DFT results

compound, case, theory, remark, "Δ(E_vac − E_VBM) relative to the bare film (bulk VBM, mean of the two faces) [eV]"
"freestanding (101)-oriented HfO2 thin film 8 cation layers thick, cut from the ferroelectric orthorhombic Pca2_1 phase", "polar axis: c, adsorbed H2O: 5 per face, cell area: 36 Å²", r²SCAN+rVV10, not checked against measurements; the bare film is only metastable; some molecules are loosely bound and turn easily; sensitive to the arrangement of H, -0.26